Computed values

We ran rev-vdW-DF2 on Si5C3Ge2 (space group Cm) and found that its density of states within about 0.4 eV of the Fermi level is 0.110 states/eV per atom. We ran rev-vdW-DF2 on an Au-for-Ni substitution in B31 nickel monosilicide (x_Au = 25%) and found that its density of states within about 0.4 eV of the Fermi level is 0.369 states/eV per atom. When a neutral vacant S site (site 2 of 2) in ordered PtS0.4Se1.6 (space group P1, No. 1) (simulation box of 30 atoms) is calculated with rev-vdW-DF2, the density of states within about 0.4 eV of the Fermi level is 0.279 states/eV per atom. We ran PBEsol on a B-for-C substitution in Nb5C2N3 (space group P-6m2, No. 187) (substituted fraction x = 1/8) and found that its density of states within about 0.4 eV of the Fermi level is 0.462 states/eV per atom. We ran r²SCAN on a neutral interstitial O atom in palladium nickel silicide PdNiSi2 (space group Pmc21, No. 26) (simulation box of 32 atoms) and found that its density of states within about 0.4 eV of the Fermi level is 0.267 states/eV per atom. We ran r²SCAN on TiGeSi (space group Fdd2) and found that its density of states within about 0.4 eV of the Fermi level is 0.340 states/eV per atom. When ordered Ga2Se1.5Te1.5 (space group Cm, No. 8) is calculated with PBE+D3(BJ), the density of states within about 0.4 eV of the Fermi level is 0.253 states/eV per atom. We ran PBEsol on neutral antisite As on the Sb sublattice in In2GaAs2Sb (space group P3m1, No. 156) (simulation box of 24 atoms) and found that its density of states within about 0.4 eV of the Fermi level is 0.070 states/eV per atom. When ordered Ta0.5Nb0.5C (space group Pmma, No. 51) is calculated with r²SCAN, the density of states within about 0.4 eV of the Fermi level is 0.363 states/eV per atom. We ran PBE on a Cd-for-Pd substitution (4-fold site) in palladium silicide (space group Pnma, No. 62) (substituted fraction x = 1/16) and found that its density of states within about 0.4 eV of the Fermi level is 0.243 states/eV per atom. We ran PBEsol on Ga4P3N (space group P-43m, No. 215) (remark: doubtful) and found that its density of states within about 0.4 eV of the Fermi level is 0.042 states/eV per atom. When ordered Hf0.125Zr0.125Ti0.75Si (space group Cmmm, No. 65) is calculated with r²SCAN, the density of states within about 0.4 eV of the Fermi level is 0.508 states/eV per atom. We ran LDA on a neutral vacant Cu site in RuCuAl4 intermetallic (space group R-3m, No. 166) (simulation box of 24 atoms) and found that its density of states within about 0.4 eV of the Fermi level is 0.396 states/eV per atom. We ran r²SCAN on the hafnium zirconium carbide Hf2ZrC3 (space group P-3m1, No. 164) and found that its density of states within about 0.4 eV of the Fermi level is 0.125 states/eV per atom. When γ-brass Au5Cd8 is calculated with PBE+D3(BJ) (remark: doubtful), the density of states within about 0.4 eV of the Fermi level is 0.215 states/eV per atom. When a Sb-for-Ge substitution (next to 3 Co and 6 Ti) in Ti3Co3Ge2Si (space group P3, No. 143) (substituted fraction x = 1/6) is calculated with LDA, the density of states within about 0.4 eV of the Fermi level is 0.786 states/eV per atom. When LaB6 (space group Pm-3m) is calculated with PBEsol, the density of states within about 0.4 eV of the Fermi level is 0.126 states/eV per atom. We ran PBE on a neutral C-on-N antisite in Nb3CN2 (space group R32) (24-atom cell) and found that its density of states within about 0.4 eV of the Fermi level is 0.439 states/eV per atom. We ran PBE on a neutral vacant C site (3-fold site) in WSiC2 (space group P63mc, No. 186) (simulation box of 32 atoms) and found that its density of states within about 0.4 eV of the Fermi level is 0.424 states/eV per atom. We ran PBE on a Mg-for-Ti substitution in titanium tantalum niobium carbide TiTa2NbC4 (space group R3m, No. 160) (substituted fraction x = 1/4) and found that its density of states within about 0.4 eV of the Fermi level is 0.310 states/eV per atom. We ran r²SCAN on neutral antisite Nb on the W sublattice in niobium tungsten selenide NbWSe4 (space group P-6m2, No. 187) (simulation box of 24 atoms) (remark: doubtful) and found that its density of states within about 0.4 eV of the Fermi level is 0.504 states/eV per atom. When the lutetium yttrium iridium boride LuYIr6B4 (space group P6/mmm, No. 191) is calculated with SCAN, the density of states within about 0.4 eV of the Fermi level is 0.326 states/eV per atom. When VSnS3Se (space group P21/m) is calculated with PBE, the density of states within about 0.4 eV of the Fermi level is 0.567 states/eV per atom, the spin polarisation near the Fermi level is 50.36 % and the largest spin moment on one atom is 1.058 μB. We ran r²SCAN on a neutral vacant Mo site (next to 4 Mo and 4 Re) in Mo3Re intermetallic (space group P4/mmm, No. 123) (simulation box of 32 atoms) and found that its density of states within about 0.4 eV of the Fermi level is 0.717 states/eV per atom. When a Sc-for-Al substitution in CsCl-type AlRu (x_Sc = 3.7%) is calculated with PBEsol, the density of states within about 0.4 eV of the Fermi level is 0.718 states/eV per atom. When an Al-for-Si substitution (site 4 of 4) in iridium platinum palladium silicide IrPt2PdSi4 (space group Pm, No. 6) (x_Al = 25%) is calculated with SCAN, the density of states within about 0.4 eV of the Fermi level is 0.221 states/eV per atom. When a Bi-for-Pt substitution in a sheet of platinum diselenide (x_Bi = 14.3%) is calculated with PBE (remark: doubtful), the density of states within about 0.4 eV of the Fermi level is 0.146 states/eV per atom. We ran r²SCAN on the titanium cobalt silicide Ti3Co2Si3 (space group Cmcm, No. 63) and found that its density of states within about 0.4 eV of the Fermi level is 0.730 states/eV per atom. We ran AM05 on a Li-for-Hg substitution in HgGeN2 (space group P3m1, No. 156) (x_Li = 25%) and found that its density of states within about 0.4 eV of the Fermi level is 0.234 states/eV per atom. When a neutral vacant Mn site (next to 4 Mn and 4 Ru) in inverse Heusler Mn2RuSi (space group F-43m, No. 216) (simulation box of 32 atoms) is calculated with PBE (remark: doubtful: the cells may be in different spin or electronic states, so their differences needn't come from the stated change), the density of states within about 0.4 eV of the Fermi level is 0.666 states/eV per atom, the spin polarisation near the Fermi level is 26.66 %, the net spin moment of the cell is 18.7 μB and the largest spin moment on one atom is 2.609 μB. We ran r²SCAN on WHfTi2O8 (space group P2) and found that its density of states within about 0.4 eV of the Fermi level is 0.352 states/eV per atom, its spin polarisation near the Fermi level is 76.07 % and its largest spin moment on one atom is 1.001 μB. We ran r²SCAN on Cu substituting for Pt in Pt (space group Fm-3m) (1 in 27) and found that its density of states within about 0.4 eV of the Fermi level is 1.353 states/eV per atom.